Calculated properties

tetragonal CuGaTe$_{4}$Zn$_{2}$ [I-42m, No. 121]
functional: r²SCAN+rVV10
crystal density: 5.83 g/cm³
formation energy with respect to competing phases: 5 meV/atom
E$_{coh}$ per atom: 2.97 eV/atom

triclinic NiPd$_{4}$Pt$_{8}$Sc [P-1, No. 2]
functional: r2SCAN meta-GGA
magnetic moment per atom: 0.20 μ_B/atom

orthorhombic CuGe$_{3}$Pr [Cmmm, No. 65]
functional: r2SCAN meta-GGA
atomic volume: 19.7 Å3/atom

orthorhombic CaO$_{5}$Ti$_{2}$ [Pbam, No. 55], put: donor, on: anion, density: saturated, kelvin: 300, level: hse06-edges
functional: py-sc-fermi, on r²SCAN's energies with HSE06's band edges
log₁₀(n$_{e}$/cm⁻³) at 300 K: 16.2
E$_{CBM}$ − E$_{F}$ (T = 300 K): 0.24 eV

orthorhombic CuGePS [Pca2$_{1}$, No. 29]
functional: r2SCAN meta-GGA
magnetic moment per atom: 0.00 μ_B/atom

tetragonal CsRu$_{2}$Sb$_{2}$ [I4/mmm, No. 139]
functional: r2SCAN meta-GGA
calculated bandgap: 0.00 eV

(111)-oriented cubic MnNi$_{4}$Zr surface [F-43m, No. 216]
functional: r2SCAN meta-GGA
surface formation energy: 2.27 J/m^2

orthorhombic Ca$_{2}$Ge$_{3}$Pt$_{4}$ [Cmce, No. 64]
functional: r2SCAN meta-GGA
average formation energy E$_{f}$ for a vacancy set: 0.63 eV

rhombohedral CeO$_{6}$Sr$_{2}$Zr [R3, No. 146]
functional: HSE06 hybrid DFT
calculated bandgap: 4.27 eV

orthorhombic Ag$_{47}$S$_{24}$Sb [Amm2, No. 38]
functional: r²SCANh
calculated bandgap: 1.16 eV

CdZn4Te5 [P3m1]
functional: HSE06 hybrid DFT
calculated smallest direct band-gap energy E$_{g}$,dir: 1.86 eV

rhombohedral C$_{31}$Np$_{16}$Zr$_{16}$ [R3m, No. 160], ISPIN = 1
functional: r2SCAN meta-GGA
atomic volume: 13.8 Å3/atom